Computed values

With strained cells' stresses (r²SCAN), we obtain for beta-NaFeO2-type MgSiN<sub>2</sub> (temperature: 900, bands: hse06, carriers: holes, doping: 19) a longitudinal modulus, as AMSET was given it of 338 GPa.
With strained cells' stresses (r²SCAN+rVV10), we obtain for Hg<sub>3</sub>BeTe<sub>4</sub> (space group No. 121) (temperature: 600, bands: hse06, carriers: holes, doping: 19) a longitudinal modulus, as AMSET was given it of 71 GPa.